BaLuCuS3 (Cmcm)
functional: r2SCAN+rVV10
formation energy: -2.0 eV/atom

Zr2CAs (P63/mmc)
functional: r2SCAN meta-GGA
formation energy: -1.1 eV/atom

perovskite NaWO3
functional: r2SCAN meta-GGA
formation energy: -2.3 eV/atom

Li2TlAlS4 (Pmn21)
functional: r2SCAN+rVV10
formation energy: -1.1 eV/atom

Cs3Mn2GeCl9 (Amm2)
functional: r2SCAN+rVV10
formation energy: -1.9 eV/atom

SbAsO3 (Cc)
functional: rev-vdW-DF2
formation energy: -1.3 eV/atom

LiRhIn2 (Fm-3m)
functional: r2SCAN+rVV10
formation energy: -0.5 eV/atom

beryllium carbonate (Cc)
functional: r2SCAN+rVV10
formation energy: -2.0 eV/atom
lab value: BeCO3 (phase not stated): formation enthalpy -2.035 eV/atom (298 K)

HgIn2S2 (P-3m1)
functional: r2SCAN+rVV10
formation energy: -0.5 eV/atom

magnesium disulfate (P-1)
functional: r2SCAN+rVV10
formation energy: -1.8 eV/atom

NaPdPS4 (I4/mcm)
functional: r2SCAN meta-GGA
formation energy: -0.7 eV/atom

lead metastannate (R3c)
functional: r2SCAN meta-GGA
formation energy: -1.6 eV/atom

divanadium pentoxide (Cmm2)
functional: r2SCAN+rVV10
formation energy: -2.5 eV/atom
lab value: V2O5 (Pmmn): formation enthalpy -370.6 kcal/mol, or -2.296 eV/atom (298.15 K)

ZnInPS (Pmn21)
functional: HSE06 hybrid DFT
formation energy: -0.6 eV/atom

PbSiTe3 (Cmc21)
functional: r2SCAN+rVV10
formation energy: -0.1 eV/atom

SrMgGa (P4/nmm)
functional: r2SCAN meta-GGA
formation energy: -0.4 eV/atom

KLaPdO3 (C2/m)
functional: r2SCAN meta-GGA
formation energy: -2.2 eV/atom

BaAl2 (Fd-3m)
functional: r2SCAN meta-GGA
formation energy: -0.2 eV/atom

Y8Ru4N3 (P4mm)
functional: r2SCAN+rVV10
formation energy: -0.9 eV/atom

scandium(II) oxide (Pm-3m)
functional: r2SCAN meta-GGA
formation energy: -2.8 eV/atom

Ba3Rh2Ge2 (I4/mmm)
functional: r2SCAN meta-GGA
formation energy: -0.6 eV/atom

RbHg2AsBr2 (P-4m2)
functional: r2SCAN meta-GGA
formation energy: -0.8 eV/atom

Ba2CaBr6 (P-62m)
functional: r2SCAN+rVV10
formation energy: -2.5 eV/atom

LiSc2Tc (P4/mmm)
functional: DFT (PBEsol)
formation energy: -0.1 eV/atom

Bi2Te2S (R3m)
functional: HSE06+D3
formation energy: -0.3 eV/atom

BeSnF4 (C2221)
functional: r2SCAN meta-GGA
formation energy: -2.9 eV/atom

ZrTiTlC (P-3m1)
functional: r2SCAN meta-GGA
formation energy: -0.7 eV/atom

diindium trisulfide (Cm)
functional: HSE06 hybrid DFT
formation energy: -0.7 eV/atom
lab value: In2S3 (I41/amd): formation enthalpy -355.8 kJ/mol (298 K)

Mg2CrB6 (P6/mmm)
functional: r2SCAN meta-GGA
formation energy: -0.2 eV/atom

KAgBr4 (I4/mcm)
functional: r2SCAN+rVV10
formation energy: -0.8 eV/atom

RbTl3IBr3 (Pm-3m)
functional: r2SCAN+rVV10
formation energy: -1.1 eV/atom

Li2MgSiS4 (Pnma)
functional: r2SCAN meta-GGA
formation energy: -1.2 eV/atom